Crystal, System, Theory, Remark, "E_B(Zn 2p3/2) (adsorbate-free surface E_vac = 0, calibrated to one experimental line) [eV]"
"fluorinated wurtzite ZnO(0001), with 5.6 bridging F per nm²", "surface Zn atom (bonded to 3 O, and to O of the adsorbate; 1.2 Å below the adsorbate-free surface's top heavy atom; one of 2 alike) beside reacted acetic acid (split into C2H3O2 (on Zn) and H (on F)), adsorbed at a surface density of 0.92 × 10¹⁴ per cm²", PBEsol ΔSCF on r2SCAN+rVV10 geometries, "its lab check passed, but had no case like this; the slab has an unscreened polarization field; the slab's own field lowers the top's lines by roughly 0.2 eV against the substrate's; its calibration, in a metal, may not carry over; other products may be lower", 1026.74